Simulation summary

Calculations on the (010) surface of Ru5Si3 (space group Pbam) (ending in half a plane of RuSi over Ru) with r2SCAN meta-GGA yield an electron work function of 4.64 eV. Calculations on a nitrogen-on-silicon antisite (N_Si) in orthorhombic Si2CN4 (space group Aea2) with r²SCAN with HSE06 band edges yield a (+/0) donor level above the valence band of 1.60 eV, a donor ionization energy (+/0) of 4.17 eV, an acceptor ionization energy (0/-) of 2.44 eV, a (0/-) acceptor level below the conduction band of 3.33 eV, a (-/2-) double acceptor level above the valence band of 3.11 eV and a (-/2-) double acceptor level below the conduction band of 2.66 eV.